Crystal & Symmetry & System & Functional & Remark & Result \\
\hline
CaF2-type platinum dialuminide & - & substitutional Ge impurity at the Al site, substitution level 1/16 & PBEsol & - & unit-cell parameter a 5.896 Å; average bond length at the dopant site (4 nearest neighbors) 2.549 Å; ΔV$_{atom}$/V$_{atom}$ 0.026 % \\
ZrTi2N3 & P-3m1 & (10-10) surface, 8.0 Å film & r2SCAN & - & work function φ 4.04 eV \\
Al$_{5}$InS$_{2}$Se$_{4}$ & - & 2D sheet & SCAN & doubtful & E$_{vac}$ − E$_{CBM}$ 3.61 eV \\
C$_{3}$Hf$_{4}$N & Pm$\bar{3}$m & neutral C vacancy, calculated in a cell of 32 atoms & PBE & - & D(E) averaged from about 0.4 eV below to about 0.4 eV above E$_{F}$ 0.200 states/eV per atom \\